DFT results

Compound; System; Functional; Remark; E_seg at the most favorable segregation site, relative to a substitutional site in bulk Cu (negative if bound) [eV]
Si segregated at the Σ5 (310)[001] symmetric tilt grain boundary in fcc Cu; Γ = 1/0.81 atoms/nm²; RPBE; the same calculation in r2SCAN missed its lab check; -0.31